crystal & system & functional & remark & result \\
\hline
charge-compensated Ba-doped tetragonal HfO$_{2}$ (P42/nmc) with Ba on 6.25% of cation sites and vacancies on 3.12% of O sites & cell and ions relaxed to zero stress, single Hf$_{30}$Ba$_{2}$O$_{62}$ SQS cell & DFT-HSE06 & the same calculation in r2SCAN+rVV10 missed its lab check; the tetragonal cell is distorted, and is tetragonal only on average & direction-averaged clamped-strain static permittivity 26.5; lowest principal static κ at fixed strain 22.1; intermediate principal static dielectric constant at constant strain 26.8; ε$_{max}$^S (static, largest principal value) 30.4 \\
perovskite SrTiO$_{3}$ with 1 Sr replaced by Ba in a supercell of 4 formula units & (111) film clamped to the lattice of SrRuO3, space group Pm, pseudocubic axes a ≤ b ≤ c, single domain at 0 K and fixed strain & DFT (LDA) & the same calculation in r2SCAN+rVV10 missed its lab check; a very soft mode makes the permittivity uncertain normal to the film; functionals disagree over twofold along one direction; functionals disagree on how polar it is; for one orientation of the dopants; the cell is polar, so this may be a frozen ferroelectric's response; its symmetry isn't settled; omits the quantum motion that keeps real SrTiO3 non-polar & average static dielectric constant 940; out-of-plane static dielectric constant 840; static dielectric tensor component ε$_{aa}$ 1900; static permittivity in the b direction 466; ε$_{c}$(0) 466 \\
P21/c ZrO$_{2}$ co-doped with 6.25% Al and 3.12% Si on the cation sublattice, charge-compensated by vacancies on 1.56% of O sites & cell and ions relaxed to zero stress, single Zr$_{29}$Al$_{2}$SiO$_{63}$ SQS cell & r²SCAN+rVV10 & the monoclinic phase is strongly distorted & direction-averaged clamped-strain static permittivity 19.0; lowest principal static κ at fixed strain 16.4; intermediate principal static dielectric constant at constant strain 18.8; ε$_{max}$^S (static, largest principal value) 21.6 \\
polar orthorhombic (Pca21) ZrO2 with Sc on 6.25% of the cation sites and Mo on 3.12% of the cation sites & stress-free, one quasi-random Zr29Sc2MoO64 cell & DFT (LDA) & - & direction-averaged clamped-strain static permittivity 25.6; low-frequency dielectric constant along [100], the long axis, at constant strain 21.8; static relative permittivity ε$_{r}$ along the b axis at constant strain 27.7; κ along the polar axis c (static, fixed strain) 27.2 \\